Computed values

| Compound | Case | Theory | Remark | Bulk-normalized polar displacement at the slab center (component along the bulk polarization) [%] | in-plane polar displacement of cations relative to anions at the film centre (magnitude) [Å] | Relative cation–anion displacement at the centre of the film (positive for cations shifted towards the positive surface) [Å] |
|---|---|---|---|---|---|---|
| vacuum-separated Hf0.5Zr0.5O2 (111) slab containing 5 cation planes and constructed from the non-centrosymmetric orthorhombic structure (space group Pca2_1) | polar c axis, alternating Hf and Zr planes, under +1.5% biaxial strain, clean surfaces | r2SCAN+rVV10 | not checked against measurements | 77 | 0.212 | 0.057 |
| a free-standing (011) film of 8 cation layers cut from polar orthorhombic (Pca21) HfO2 | polar axis c, with 1 × (3 O replaced by 2 N) on each face per 37 Å² cell | r2SCAN+rVV10 | not checked against measurements | 44 | 0.121 | 0.066 |